{"formula": "GaAlSb2", "sg": "P-4m2, no. 115", "case": "Cr_Ga center, an ordered alloy", "xc": "DFT-HSE06", "nearest-neighbour Cr–Sb distance, charge state 0 [Å]": 2.66, "off-centre displacement of the Cr atom at charge 0 [Å]": 0.10, "nearest-neighbour Cr–Sb distance, charge state -1 [Å]": 2.68, "off-centre displacement of the Cr atom at charge -1 [Å]": 0.03, "nearest-neighbour Cr–Sb distance, charge state -2 [Å]": 2.68, "off-centre displacement of the Cr atom at charge -2 [Å]": 0.02}
{"formula": "Ag", "sg": "Fm-3m", "case": "N trapped at a vacancy", "xc": "DFT-r2SCAN", "remark": "not checked against measurements; a site further from the vacancy may bind it more", "log₁₀ c_v for 50% N trapping at 100 °C (c_v in vacancies per host atom)": -2.2, "log₁₀ c_v for 50% N trapping at 400 °C (c_v in vacancies per host atom)": -1.6, "log₁₀ c_v for 50% N trapping at 800 °C (c_v in vacancies per host atom)": -1.4}
{"formula": "amorphous InGaZnO4 with 6.9 OH per nm²", "case": "reaction O-H* + GaCl3 → O-GaCl2* + HCl (first ligand exchange), 1.16 nm² cell", "xc": "r²SCAN+rVV10", "remark": "one patch of a glass that a learned potential made", "zero-point correction to the barrier height measured from the adsorbed reactants [eV]": -0.03, "ZPE correction to the TS energy (relative to separated reactants) [eV]": 0.00, "ZPE contribution to ΔE_rxn (separated products relative to separated reactants) [eV]": -0.11}
{"formula": "alpha-aluminum(III) oxide", "case": "Pt_Al center, in the growth that favours it most, with chemical potentials relative to the elements of 0 eV for Pt and -6.62 eV for Al", "xc": "r²SCAN with HSE06 band edges", "remark": "an unsure finite-size correction; not checked against measurements", "formation energy at the VBM for charge state -5 [eV]": 35.20}
{"formula": "hafnium(IV) carbide (HfC)", "sg": "Fm-3m, no. 225", "case": "cadmium diffusion via vacancies, on C's site, paired with a vacancy of C, rich limits set by the pure elements or spontaneous vacancies, ignoring other compounds", "xc": "optB86b-vdW on r²SCAN geometries", "remark": "the same calculation in r2SCAN missed its lab check; diffusion in real samples may be far faster", "diffusion activation energy at the equilibrium vacancy concentration under Hf-rich conditions [eV]": 3.64, "diffusion activation energy at the equilibrium vacancy concentration under C-rich conditions [eV]": 5.06}
{"formula": "wurtzite zinc monoxide", "case": "Al_Zn–Mg_Zn center, charge +1, Cs symmetry, local vibrational mode: the 9th highest of 9, in a phonon gap", "xc": "DFT-r2SCAN", "fraction of the mode's kinetic energy localized on the defect's Al atom": 0.28, "kinetic energy distribution (KED) fraction for the most strongly contributing of 4 O atoms located 1.79 Å from the defect Al": 0.15, "fraction of the mode's kinetic energy on an O atom 1.79 Å from the defect's Al (2nd largest fraction among 4 such atoms)": 0.07, "kinetic energy distribution (KED) fraction for one zinc atom in the vicinity of the defect": 0.07, "mode kinetic energy fraction on O at 1.79 Å from the defect Al atom (3rd highest value among 4 such neighbors)": 0.06, "fraction of the mode's kinetic energy on one O atom 1.79 Å from the defect Al (4th largest among 4 such O atoms)": 0.06}
{"formula": "bare p(2×2) buckled-dimer (100) surface of germanium modified by adding 1.6 bromine atoms per square nanometer", "case": "recoil ejection of GeBr from the surface, kick along the outward normal to the group GeBr as a whole, which has 3 Ge-Ge bonds to the surface and whose Ge lies 2.18 Å below the highest atom, 1.28 nm² cell at 0 K, one trajectory after a recoil of 6.775 eV", "xc": "r²SCAN molecular dynamics", "GeBr displacement along the outward normal at t = 214.81 fs [Å]": 3.54, "GeBr displacement along the outward normal at t = 286.25 fs [Å]": 4.04}
{"formula": "amorphous In2O3", "case": "O atom (bonded to 4 In; 4.00 Å from the defect) at interstitial H (charge -1; as a hydroxyl; nearest metals In at 2.6 Å, In at 2.7 Å, In at 2.7 Å, In at 2.9 Å and In at 3.5 Å)", "xc": "DFT-r2SCAN", "remark": "not checked against measurements; a learned potential made the glass; it may ionize in a larger cell; metals trap two of the electrons, and in HSE06 such forms are almost never as stable as charge +1; includes a lasting rearrangement of the glass; without the cell's charged background, about 0.2 eV higher per unit of positive charge; with the core hole its sign may differ", "O 1s BE shift (initial state only) vs. mean O BE of the defect-free film [eV]": -0.21, "initial-state ΔBE(O 1s) vs. the same atom without the defect [eV]": -0.24}
{"formula": "Ge4Se3S", "sg": "P-1, no. 2", "case": "I_Se center, an ordered alloy, on the 2i site with 3 Ge neighbours at a mean 2.57 Å", "xc": "r²SCAN+rVV10 with HSE06 band edges", "remark": "this method missed its lab check", "highest stable charge q [e]": 1, "lowest charge state that is stable [e]": -1}
{"formula": "bulk AlP (F-43m) in which 3.12% of the aluminum sites are occupied by beryllium (impurity density 7.6×10²⁰ cm⁻³)", "case": "periodic array of neutral dopants, at the undoped r2SCAN lattice, no spin-orbit coupling", "xc": "LAK on r²SCAN geometries", "remark": "the same calculation in HSE06 missed its lab check", "Drude effective mass for an equal density of holes in the rigid bands of the undoped host [m_0]": 0.671, "rigid-band unscreened plasma energy of the pristine host at equal hole density [eV]": 1.25}
{"formula": "AlN(10-10), with one NH2 on each top Al and one H on each top N", "case": "band of the rock of NH2 bonded to Al (2 modes per cell) at the reacting site before the step N-H* + Hf(NEtMe)4 → N-Hf(NEtMe)3* + HNEtMe, 0.9 nm² cell", "xc": "rev-vdW-DF2", "remark": "less sure, as it couples to atoms that were held", "ω_harm (intensity-weighted mean) [cm⁻¹]": 729}
{"formula": "4H-carborundum", "sg": "P63mc, no. 186", "case": "B_C–Mg_Si center, on the quasi-cubic site of C and the quasi-cubic site of Si, net spin 1 μB at charge +2 and 2 μB at charge +1", "xc": "r²SCAN + one-dimensional multiphonon theory with HSE06 coupling", "remark": "it has rearranged away from the named sites; one charge is never the lowest (negative U); the same atoms are lower as another defect; from an extrapolated curve; other routes probably dominate; such values missed their lab check badly, and real capture can be far faster", "electron capture cross-section σ_n at 300 K via direct multiphonon emission, defect charge q = +2 before capture [cm²]": 6.7e-20, "σ_p(T = 300 K) for direct multiphonon capture of a hole at a defect of charge +1 [cm²]": 1.1e-20}
{"formula": "gas-phase silylation Ni(CH2CHCH2)Cp + SiHCl3 → Ni(SiCl3)Cp + CH3CHCH2", "xc": "ωB97X-D3(BJ)", "activation entropy at 298 K and 1 bar relative to the separated reactants on the singlet surface [J/(mol K)]": -166.6, "change in zero-point energy on going from the free reactants to the singlet transition state [kJ mol⁻¹]": -0.1}
{"formula": "amorphous indium zinc oxide with an atomic In:Zn ratio of 5:1", "case": "O atom (neighbours In at 2.15 Å (which has 6 O), In at 2.18 Å (4 O), In at 2.20 Å (5 O), In at 2.22 Å (6 O); 3.3 Å from the defect) at an O vacancy with one H 2.5 Å away (charge 0; as H on metal; the missing O was bonded to 3 In and 1 Zn; the metals nearest to the vacant site are In at 2.0 Å, In at 2.4 Å, In at 2.5 Å, In at 2.5 Å and Zn at 3.7 Å)", "xc": "HSE06 on r²SCAN geometries", "remark": "not checked against measurements; a learned potential made the glass; it may ionize in a larger cell; this form is never the stable one in HSE06", "isotropic hyperfine interaction constant of the ¹⁷O nucleus [MHz]": -43.8, "oxygen-17 principal hyperfine parameter A of smallest magnitude [MHz]": -35.4, "intermediate-magnitude ¹⁷O A-tensor principal component [MHz]": -35.6, "largest-magnitude principal value of the ¹⁷O hyperfine tensor [MHz]": -60.5}
{"formula": "pristine (111) facet of Al", "case": "ordered monolayer of the carboxylic acid C12H22O2 (R-COOH → RCOO* + ½ H2, R = undec-10-enyl), 4.84 molecules per nm², 1 per cell", "xc": "optB88-vdW on rev-vdW-DF2 geometries", "remark": "not checked against measurements; a thicker slab binds a little more weakly", "ΔE_rxn per molecule (vs uncoated surface + gas, negative if favourable) [eV]": -3.08}
{"formula": "the reaction Ti(CH3)Cl3* → Ti(CH2)Cl3* + H* on Si-terminated C54-TiSi2(111) precovered with 3.7 N(CH3)2 per nm²", "case": "1.36 nm² cell", "xc": "rev-vdW-DF2", "remark": "the barrier may be far too high, as the path may not begin at the reactant's lowest pose", "length of the breaking C-H bond in the transition state [Å]": 1.52, "magnitude of the imaginary frequency at the transition state in the rigid-slab approximation [cm⁻¹]": 933, "transition-state net Bader charge of the adsorbate [e]": -1.19, "zero-point vibrational energy correction to the forward reaction barrier [eV]": -0.09}
{"formula": "wurtzite-type GaN with beryllium substituted on 16.7% and germanium on 16.7% of the cation sites", "case": "stress-free, one quasi-random Ga32Be8Ge8N48 cell, uniform polarization reversal through the layered hexagonal structure", "xc": "DFT (LDA)", "remark": "the same calculation in r2SCAN+rVV10 missed its lab check; real films switch at far lower fields", "intrinsic E_c from the steepest slope of the path (forward) [MV/cm]": 38.1, "backward intrinsic coercive field (maximum-slope estimate from the switching path) [MV/cm]": 38.3}
{"formula": "Si–N bond scission by aqueous HF/H3PO4 in the SiN_x model cluster Si(NHSiH3)(OH)2-NHSiH3", "case": "3 further explicit waters, etchant at 1 mol/L, its parts already together, associative path", "xc": "LC-ωPBE-D3(BJ)/SMD//B3LYP-D4", "remark": "this method missed its lab check", "reactant-complex free energy at 25 °C, referenced to the free reactants [kJ mol⁻¹]": 10.4, "G(TS1) − G(separated reactants) for Si–F bond formation with H transfer at 25 °C [kJ mol⁻¹]": 39.6, "free energy ΔG of the reaction intermediate referenced to infinitely separated reactants (adduct, 25 °C) [kJ mol⁻¹]": -8.5, "G_rel(TS2) at 25 °C (Si–N bond rupture, isolated reactants = 0) [kJ mol⁻¹]": 4.1, "free energy of the product complex with respect to the isolated reactants at 25 °C [kJ mol⁻¹]": -50.1}
{"formula": "WOCl4 adsorbed on Si-terminated tetragonal WSi2(112) precovered with 14.5 Si per nm²", "case": "1.24 nm² cell", "xc": "r²SCAN+rVV10//rev-vdW-DF2", "remark": "the same calculation in rev-vdW-DF2 missed its lab check on clean surfaces; the surface itself rearranges; the layer rearranges into a lower form than its reference; an adsorbed state may be short-lived; the search may have missed a lower arrangement of the layer; the clean surface was searched harder than the layer", "shift in adsorption energy vs. the clean surface (positive if weaker) [eV]": 0.33}
{"formula": "gas-phase dissociative electron attachment e⁻ + Mn(OH)(acac) → Mn(acac)⁻ + OH", "case": "acac: acetylacetonato", "xc": "PBE0-D3(BJ)//ωB97X-D3(BJ)", "remark": "not checked against measurements", "thermodynamic threshold (T = 0 K) [eV]": 3.91}
{"formula": "bare (110) face of RuAl", "case": "C atom (bonded to H, 2 C and Co, and to Ru of the surface) of intact adsorbed CoCp2, coverage 1.00 per nm²", "xc": "r²SCAN+rVV10", "remark": "partly dissociated, with a bond stretched by over 18%; may be in another magnetic state; at best metastable, as a reacted form is lower", "carbon–hydrogen bond length [Å]": 1.08, "C-C bond length (min) [Å]": 1.45, "upper end of the C–C bond-length range [Å]": 1.48, "carbon–cobalt bond length [Å]": 2.21, "bond length between adsorbate C and surface Ru [Å]": 2.27, "height above the topmost non-hydrogen atom of the adsorbate-free surface [Å]": 2.5}
{"formula": "cubic BN (F-43m) with Si/(Si+B) = 1.56% (1.3×10²¹ cm⁻³)", "case": "periodic array of neutral dopants, at the undoped r2SCAN lattice, no spin-orbit coupling", "xc": "TASK on r²SCAN geometries", "remark": "the same calculation in HSE06 missed its lab check", "theoretical Δ(E_C − E_V) of the pristine host with the same density n of jellium-compensated electrons [eV]": -0.031, "conductivity effective mass of the undoped host with an equal electron concentration in jellium [m_0]": 0.396, "unscreened plasma energy ħω_p of the undoped host at the same electron density in jellium [eV]": 2.15}
{"formula": "ReCoB", "sg": "Pnma", "xc": "DFT-HSE06", "remark": "not checked against measurements; the lattice has imaginary phonons at 295 K in one or more functionals; this method has a lower state, which isn't used", "ρλ along the a axis at constant λ [×10⁻¹⁶ Ω m²]": 26.8, "resistivity–mean free path product for transport along b, constant-λ approximation [×10⁻¹⁶ Ω m²]": 9.90, "ρλ along the c axis at constant λ [×10⁻¹⁶ Ω m²]": 16.5, "(ρ₀λ)_avg, average over transport directions, constant mean free path [×10⁻¹⁶ Ω m²]": 15.1}
{"formula": "hafnium(III) nitride (HfN)", "sg": "Fm-3m, no. 225", "case": "He trapped at a vacancy of Hf, He next to 6 N, including the vacancy's formation, He taken from He gas, removed Hf referred to the pure element", "xc": "PBEsol on rescaled r²SCAN geometries", "remark": "not checked against measurements", "heat of solution without zero-point correction [eV]": 2.86, "heat of solution with the ZPE correction calculated in r2SCAN [eV]": 2.95}